1. Hf2ZrC2N [I4mm]: r²SCAN volume 12 Å³ per atom
2. Na2CdSnO4 [I-4]: MACE-MPA-0 (machine-learned potential) volume 17 Å³ per atom
3. ordered Mg₀.₅Cd₀.₅Se [Pmn2₁, No. 31]: PET-OMAD-S (machine-learned potential) formation energy -0.8 eV per atom
4. CsCuC2 [P4/mmm]: PET-OMat-S (machine-learned potential) bulk modulus 29 GPa